Computed values

Crystal; Case; Functional; Remark; Quadrupole coupling C_Q of ¹⁷O [MHz]; Field-gradient asymmetry η
amorphous InGaZnO4 (a-InGaZnO4); "O atom (bonded to 1 Ga and 3 Zn; 3.55 Å from the defect) at an O vacancy holding two H (charge +2; as one H on metal and a hydroxyl; the missing O was bonded to 3 In and 1 Ga; nearest metals In at 2.1 Å, In at 2.2 Å, Ga at 2.3 Å, In at 2.4 Å and Ga at 3.4 Å)"; r²SCAN; "such values missed their lab check; a learned potential made the glass"; 3.99; 0.70